{"compound": "Zn3BeS4 (zinc beryllium sulfide)", "space_group": "P-43m, cubic", "system": "(310) surface plane, top layer Zn (out of ZnBe), then S (out of Zn2S2), ZnBe, S, ZnS2 (out of Zn2S2) and S, from the bulk band edges", "method": "DFT-HSE06", "VBM depth below vacuum [eV]": 6.19}
{"compound": "ZnBeTe2", "space_group": "Pmn21", "system": "(100) surface, ending in ZnBeTe2 over ZnBeTe2, from the bulk band edges", "method": "r2SCAN+rVV10", "VBM depth below vacuum [eV]": 5.14}
{"compound": "Na2Ca3B5O18S2H2Cl", "space_group": "C2/c, monoclinic", "system": "Cl_{O} center, Wyckoff site 8f, x = 0.22, y = 0.03, z = 0.39, optimal growth conditions for forming this defect", "method": "r2SCAN with HSE06 band edges", "ΔH_f (E_F = E_VBM + E_g/2) [eV]": 3.48}
{"compound": "Mg2Si2AsP3", "space_group": "C2", "system": "Mg vacancy", "method": "DFT-HSE06", "remark": "further charges may be stable", "charge-state transition level (-1/-2) referenced to the VBM [eV]": 0.96, "charge-state transition level (-1/-2) under the CBM [eV]": 0.97}
{"compound": "WS2 (tungsten sulfide)", "space_group": "P-6m2, hexagonal", "system": "(0001) surface plane, top layer S, then W", "method": "r2SCAN+rVV10", "surface formation energy [J/m2]": 0.12}
{"compound": "intermetallic Nb2NiRuSn2", "space_group": "I-42d, tetragonal", "system": "V_{Sn} center", "method": "r2SCAN with HSE06 band edges", "remark": "further charges may be stable", "ZPL energy for electron capture by the +2 charge state [eV]": 0.30, "relaxation energy E_rel (electron capture, initial charge +2) [eV]": 0.08, "emission maximum assuming radiative electron capture by a center of charge +2 [eV]": 0.23, "emission linewidth at 300 K for electron capture by the +2 charge state [eV]": 0.15}
{"compound": "MgGeTe2", "space_group": "R-3m, rhombohedral", "system": "self-trapped hole", "method": "r2SCAN+rVV10", "remark": "no self-trapped carrier was found", "energy gain upon self-trapping [eV]": 0.00}
{"compound": "K2LiInAs2 (potassium lithium indium arsenide)", "space_group": "Cmce, orthorhombic", "system": "As_{i} center, at the allowed chemical potentials that minimize its formation energy", "method": "r2SCAN+rVV10 with HSE06 band edges", "E_f(q = +3, E_F = E_VBM) [eV]": 2.12, "E_f(q = +2, E_F = E_VBM) [eV]": 1.50, "E_f(q = +1, E_F = E_VBM) [eV]": 1.39, "E_f(q = 0, E_F = E_VBM) [eV]": 1.96, "E_f(q = -1, E_F = E_VBM) [eV]": 2.79}